formula & case & functional & remark & result \\
\hline
OH-terminated amorphous SiO2 (4.1 OH nm⁻²) & reaction O-[C3H9Si]* + Ni(dmap)2 → O-Ni(dmap)* + [C3H9Si]dmap (Ni(dmap)2 = bis(1-dimethylamino-2-propoxo)nickel) at a full inhibitor layer of (dimethylamino)trimethylsilane (bound by SiMe3(NMe2) + H* → SiC3H9* + C2H7N; 2.8 per nm²), at a gas pressure of 10 Pa, in a 1.45 nm² simulation cell & transition-state theory on HSE06-D3(BJ)//r2SCAN+rVV10 & not checked against measurements; a higher saddle may lie on the way; crowded by its periodic images; one patch of a glass that a learned potential made; the slab has a lower form; with estimated vibrations & log10 of the net rate per site in s⁻¹, ignoring competing reactions (150 °C) -31.0; log10 of the net rate per site in s⁻¹, ignoring competing reactions (250 °C) -26.1; log10 of the net rate per site in s⁻¹, ignoring competing reactions (350 °C) -22.7 \\
OH-terminated amorphous HfO2 (6.7 OH nm⁻²) & reaction [C4H7O2]* + Hf(NMe2)4 → NMe2* + [C4H7O2]Hf(NMe2)3* (Hf(NMe2)4 = tetrakis(dimethylamido)hafnium) at a full inhibitor layer of butanoic acid (bound by nPrCOOH + OH* → C4H7O2* + H2O; 5.0 per nm²), less one molecule per cell,, at a gas pressure of 10 Pa, in a 1.19 nm² simulation cell & transition-state theory on HSE06-D3(BJ)//r2SCAN+rVV10 & not checked against measurements; a higher saddle may lie on the way; from a constrained structure, not a true saddle; one patch of a glass that a learned potential made; the product can fall back, so it assumes a further step that takes 1 s; with estimated vibrations & log10 of the net rate per site in s⁻¹, ignoring competing reactions (150 °C) -46.7; log10 of the net rate per site in s⁻¹, ignoring competing reactions (250 °C) -41.7; log10 of the net rate per site in s⁻¹, ignoring competing reactions (350 °C) -38.4 \\
pristine TiN(100) & reaction [C5H7O2]* + Mo(MeCp)(CO)2(NO) → [C5H7O2]Mo(MeCp)(CO)(NO)* + CO (Mo(MeCp)(CO)2(NO) = dicarbonyl(methylcyclopentadienyl)(nitrosyl)molybdenum) at a full inhibitor layer of acetylacetone (enol) (bound by Hacac → C5H7O2* + ½ H2; 3.4 per nm²), less one molecule per cell,, at a gas pressure of 10 Pa, in a 1.78 nm² simulation cell & transition-state theory on rev-vdW-DF2//r2SCAN+rVV10 & not checked against measurements; an unconfirmed saddle; other bonds change too; with estimated vibrations & log10 of the net rate per site in s⁻¹, ignoring competing reactions (150 °C) -23.7 \\
bare W(110) slab & reaction Si(OH)(OtBu)3 → Si(OtBu)3* + OH* (Si(OH)(OtBu)3 = tris(tert-butoxy)(hydroxy)silane) at a full inhibitor layer of butanethiol (bound by BuSH → C4H9S* + ½ H2; 6.1 per nm²), less one molecule per cell,, at a gas pressure of 10 Pa, in a 1.48 nm² simulation cell & transition-state theory on r2SCAN+rVV10 & not checked against measurements; a surface atom is drawn up, over an unknown barrier; from a constrained structure, not a true saddle; its electronic state is in doubt; the final products' energy is unknown; the reference layer relaxed to a lower form; with estimated vibrations & log10 of the net rate per site in s⁻¹, ignoring competing reactions (150 °C) -83.3; log10 of the net rate per site in s⁻¹, ignoring competing reactions (250 °C) -68.2; log10 of the net rate per site in s⁻¹, ignoring competing reactions (350 °C) -57.9 \\
bare Ru(0001) slab & reaction C11H19O2* + H2 → Hthd + H* at a full inhibitor layer of 2,2,6,6-tetramethyl-3,5-heptanedione (enol) (bound by Hthd → C11H19O2* + ½ H2; 1.9 per nm²), at a gas pressure of 10 Pa, in a 1.57 nm² simulation cell & transition-state theory on r2SCAN+rVV10 & this method missed its lab check on layers' densities and losses; a barrierless path may exist; the loss may only thin the layer & log10 of the net rate per site in s⁻¹, ignoring competing reactions (150 °C) -1.4; log10 of the net rate per site in s⁻¹, ignoring competing reactions (250 °C) 1.2; log10 of the net rate per site in s⁻¹, ignoring competing reactions (350 °C) 2.5; log10 of the net rate per site in s⁻¹, ignoring competing reactions (450 °C) 2.8 \\
bare Cu(100) slab & reaction [C6H6N]* + Ru(EtCp)2 → EtCp* + [C6H6N]Ru(EtCp) (Ru(EtCp)2 = bis(ethylcyclopentadienyl)ruthenium) at a full inhibitor layer of aniline (bound by aniline → C6H6N* + ½ H2; 3.9 per nm²), at a gas pressure of 10 Pa, in a 1.01 nm² simulation cell & transition-state theory on optB88-vdW//r2SCAN+rVV10 & not checked against measurements; a higher saddle may lie on the way; a surface atom is drawn up, over an unknown barrier; an inhibitor lifts off the surface, over an unknown barrier; crowded by its periodic images; from a constrained structure, not a true saddle; the true top may be higher; with estimated vibrations & log10 of the net rate per site in s⁻¹, ignoring competing reactions (150 °C) -34.4; log10 of the net rate per site in s⁻¹, ignoring competing reactions (250 °C) -28.0; log10 of the net rate per site in s⁻¹, ignoring competing reactions (350 °C) -23.6 \\
disordered RuO2 layer on Ru(0001), with 3.8 OH per nm² (a model of ruthenium's native oxide) & reaction MoCl5 → MoCl4* + Cl* at a full inhibitor layer of butanethiol (bound by BuSH + OH* → C4H9S* + H2O; 3.8 per nm²), less one molecule per cell,, 1.57 nm² cell, gas at 10 Pa & transition-state theory on rev-vdW-DF2//r2SCAN+rVV10 & not checked against measurements; from a constrained structure, not a true saddle; its electronic state is in doubt; one patch of a glass that a learned potential made; the adsorbed precursor is ionized, so this holds only at about one per cell; the product can fall back, so it assumes a further step that takes 1 s; the reference layer relaxed to a lower form; the top may be a constrained point on the way into the layer; with estimated vibrations & log10 of the net rate per site in s⁻¹, ignoring competing reactions (250 °C) -5.1; log10 of the net rate per site in s⁻¹, ignoring competing reactions (400 °C) -7.2; log10 of the net rate per site in s⁻¹, ignoring competing reactions (550 °C) -8.6 \\
OH-terminated amorphous Al2O3 (7.2 OH nm⁻²) & reaction O-[C3H9Si]* + InMe3 → O-InMe2* + [C3H9Si]Me (InMe3 = trimethylindium) at a full inhibitor layer of (dimethylamino)trimethylsilane (bound by SiMe3(NMe2) + H* → SiC3H9* + C2H7N; 2.7 per nm²), at a gas pressure of 10 Pa, in a 1.11 nm² simulation cell & transition-state theory on HSE06-D3(BJ)//r2SCAN+rVV10 & not checked against measurements; one patch of a glass that a learned potential made; the slab has a lower form; with estimated vibrations & log10 of the net rate per site in s⁻¹, ignoring competing reactions (150 °C) -15.6; log10 of the net rate per site in s⁻¹, ignoring competing reactions (250 °C) -12.8; log10 of the net rate per site in s⁻¹, ignoring competing reactions (350 °C) -10.9 \\